Computed values

Th2NBiS (I-4m2)
functional: r²SCAN
mean atomic volume: 25.4 Å^3/atom

As4 Fe4 P3 Sb1 (Cm)
functional: HSE
remark: doubtful: it includes the strain energy of another functional's geometry
formation enthalpy: -0.02 eV/atom

rocksalt GdP, (001) surface, t_film = 11.3 Å
functional: PBEsol+SOC
surface energy γ: 0.83 J/m^2

Pb3 S1 Se2 (C2/c)
functional: DSH
calculated max. energy gap near EF: 0.753 eV
calculated HOMO-LUMO energy gap ΔEHL: 0.753 eV

Al1 Au1 Li1 Sc1 (F4̄3m), (110) surface, t_film = 4.5 Å
functional: PET-OMat-S (machine-learned potential)
surface energy γ: 1.14 J/m^2

TiTaNb3 (P-1), neutral Ti vacancy, 30-atom cell
functional: GGA-PBEsol
DOS near EF (about ±0.4 eV): 1.392 states/eV per atom

YCu2Ga2 (P4/nmm)
functional: GGA-PBEsol
lowest zone-center optical phonon frequency (negative if imaginary): 63.27 cm⁻¹

Ba2SrMg3O6 (C2)
functional: r²SCAN
G_Hill: 42.80 GPa
Hill Young's modulus EH: 110.5 GPa
ΔH_mix relative to BaMgO₂ (P3121) and SrMgO₂ (P3121): 3.758 meV atom⁻¹
Poisson's ratio (Voigt–Reuss–Hill average): 0.291
polycrystalline longitudinal elastic wave velocity vl: 5.687 km s⁻¹
shear sound speed (polycrystalline): 3.087 km s⁻¹